Formula  System  Method  Remark  Tungsten 6s content of the orbital vacated by vertical electron removal [%]  Tungsten 5d content of the orbital vacated by vertical electron removal [%]  RMS radius of the vertically ionized orbital [Å]
gaseous W(OMe)2  name: dimethoxotungsten  ωB97M-V//ωB97X-D3(BJ)  a ground state's spin is unsure  65  33  1.8